Computed values

(NH4)2HPO4 [P21/c] | r2SCAN+rVV10 | average Bader volume per N atom 16.5 Å^3 | average Bader volume per H atom 2.3 Å^3 | average Bader volume per P atom 2.9 Å^3 | average Bader volume per O atom 17.4 Å^3
ZrVAl [Amm2] | r²SCAN | average Bader volume per Zr atom 16.9 Å^3 | average Bader volume per V atom 17.0 Å^3 | average Bader volume per Al atom 19.0 Å^3
monoclinic Ba2CeThN4 [P2/m] | r²SCAN | average Bader volume per Ba atom 24.7 Å^3 | average Bader volume per Ce atom 17.6 Å^3 | average Bader volume per Th atom 19.5 Å^3 | average Bader volume per N atom 17.0 Å^3
hexagonal LiLa3GeS7 [P6_3] | r²SCAN | average Bader volume per Li atom 3.5 Å^3 | average Bader volume per La atom 20.8 Å^3 | average Bader volume per Ge atom 12.1 Å^3 | average Bader volume per S atom 28.0 Å^3
cubic NaYNiH6 [F-43m] | r²SCAN | average Bader volume per Na atom 7.8 Å^3 | average Bader volume per Y atom 14.6 Å^3 | average Bader volume per Ni atom 11.0 Å^3 | average Bader volume per H atom 7.6 Å^3
orthorhombic Ba2SnTeSe5 [Cmc2_1] | r2SCAN+rVV10 | average Bader volume per Ba atom 27.8 Å^3 | average Bader volume per Sn atom 22.0 Å^3 | average Bader volume per Te atom 28.7 Å^3 | average Bader volume per Se atom 34.7 Å^3
monoclinic LaPS4 [P2_1/m] | r2SCAN+rVV10 | average Bader volume per La atom 21.2 Å^3 | average Bader volume per P atom 9.8 Å^3 | average Bader volume per S atom 29.8 Å^3
YbCu [Pnma] | r²SCAN | average Bader volume per Yb atom 19.0 Å^3 | average Bader volume per Cu atom 24.0 Å^3
monoclinic Y3Ni2Ge4 [C2/m] | r²SCAN | average Bader volume per Y atom 15.6 Å^3 | average Bader volume per Ni atom 14.9 Å^3 | average Bader volume per Ge atom 23.0 Å^3
orthorhombic Pd3CuAg2 [Cmmm] | r²SCAN | average Bader volume per Pd atom 16.2 Å^3 | average Bader volume per Cu atom 11.5 Å^3 | average Bader volume per Ag atom 15.4 Å^3
monoclinic Zr2CuSb [P2_1/m] | r²SCAN | average Bader volume per Zr atom 16.5 Å^3 | average Bader volume per Cu atom 19.3 Å^3 | average Bader volume per Sb atom 28.3 Å^3
C8H10Cl2N6Zn [C2/c] | r2SCAN+rVV10 | average Bader volume per Zn atom 12.1 Å^3 | average Bader volume per C atom 9.1 Å^3 | average Bader volume per N atom 15.8 Å^3 | average Bader volume per H atom 4.8 Å^3 | average Bader volume per Cl atom 31.4 Å^3
orthorhombic CdSb [Pbca] | r2SCAN+rVV10 | average Bader volume per Cd atom 23.9 Å^3 | average Bader volume per Sb atom 33.7 Å^3
trigonal K3FeV2O8 [P-3m1] | r2SCAN+U | average Bader volume per K atom 18.3 Å^3 | average Bader volume per Fe atom 7.6 Å^3 | average Bader volume per V atom 7.4 Å^3 | average Bader volume per O atom 15.9 Å^3
hexagonal NbSeS [P-6m2] | r2SCAN+rVV10 | average Bader volume per Nb atom 13.3 Å^3 | average Bader volume per Se atom 25.6 Å^3 | average Bader volume per S atom 23.7 Å^3
tetragonal Nb3VMn2 [P4/mmm] | r²SCAN | average Bader volume per Nb atom 15.5 Å^3 | average Bader volume per V atom 12.8 Å^3 | average Bader volume per Mn atom 14.5 Å^3
orthorhombic Co3Pt [Pmmm] | r²SCAN | average Bader volume per Co atom 10.5 Å^3 | average Bader volume per Pt atom 17.1 Å^3
tetragonal La2IrIn [P4/mmm] | r²SCAN | average Bader volume per La atom 22.8 Å^3 | average Bader volume per Ir atom 27.8 Å^3 | average Bader volume per In atom 35.4 Å^3
tetragonal AgMn2InS4 [I-42m] | r²SCAN | average Bader volume per Ag atom 22.1 Å^3 | average Bader volume per Mn atom 14.1 Å^3 | average Bader volume per In atom 18.6 Å^3 | average Bader volume per S atom 28.5 Å^3
monoclinic Rb2CeAg2S4 [C2/m] | r2SCAN+rVV10 | average Bader volume per Rb atom 27.1 Å^3 | average Bader volume per Ag atom 19.1 Å^3 | average Bader volume per Ce atom 18.5 Å^3 | average Bader volume per S atom 29.2 Å^3
monoclinic La4Sb2AsN2 [C2/m] | r2SCAN+rVV10 | average Bader volume per La atom 24.9 Å^3 | average Bader volume per Sb atom 48.3 Å^3 | average Bader volume per As atom 38.6 Å^3 | average Bader volume per N atom 16.7 Å^3
monoclinic NdCuS2 [P2_1/c] | r²SCAN | average Bader volume per Nd atom 18.4 Å^3 | average Bader volume per Cu atom 12.9 Å^3 | average Bader volume per S atom 24.2 Å^3
Sr3Mg8Zn3 [Immm] | r²SCAN | average Bader volume per Sr atom 23.1 Å^3 | average Bader volume per Mg atom 21.1 Å^3 | average Bader volume per Zn atom 46.2 Å^3
monoclinic C8H7CuF3N4O4S [Cc] | r2SCAN+rVV10 | average Bader volume per F atom 14.9 Å^3
C12H16O2 [P-1] | r2SCAN+rVV10 | average Bader volume per C atom 7.9 Å^3 | average Bader volume per H atom 6.5 Å^3 | average Bader volume per O atom 17.5 Å^3
monoclinic Ba3(BO3)2 [C2/m] | r²SCAN | average Bader volume per Ba atom 24.0 Å^3 | average Bader volume per B atom 1.7 Å^3 | average Bader volume per O atom 16.2 Å^3
tetragonal Sr2Pt4CuAl3 [P-4m2] | r²SCAN | average Bader volume per Sr atom 17.5 Å^3 | average Bader volume per Pt atom 30.4 Å^3 | average Bader volume per Cu atom 14.4 Å^3 | average Bader volume per Al atom 7.5 Å^3
rhombohedral LaNi4CuGa2 [R-3m] | r²SCAN | average Bader volume per La atom 22.6 Å^3 | average Bader volume per Ni atom 14.1 Å^3 | average Bader volume per Cu atom 10.8 Å^3 | average Bader volume per Ga atom 13.8 Å^3
triclinic C22H36N4O8 [P-1] | r2SCAN+rVV10 | average Bader volume per C atom 8.5 Å^3 | average Bader volume per H atom 5.8 Å^3 | average Bader volume per O atom 15.0 Å^3 | average Bader volume per N atom 11.7 Å^3
monoclinic CuC4ONH7Cl [C2/m] | r2SCAN+rVV10 | average Bader volume per N atom 8.5 Å^3 | average Bader volume per H atom 6.1 Å^3 | average Bader volume per Cu atom 13.2 Å^3 | average Bader volume per C atom 9.0 Å^3 | average Bader volume per O atom 19.8 Å^3 | average Bader volume per Cl atom 30.6 Å^3
orthorhombic Sc6Co5Pd [Cmmm] | r²SCAN | average Bader volume per Sc atom 10.8 Å^3 | average Bader volume per Co atom 20.5 Å^3 | average Bader volume per Pd atom 24.5 Å^3
orthorhombic AgCdVO4 [Pnma] | r²SCAN | average Bader volume per Ag atom 18.3 Å^3 | average Bader volume per Cd atom 14.2 Å^3 | average Bader volume per V atom 7.3 Å^3 | average Bader volume per O atom 13.5 Å^3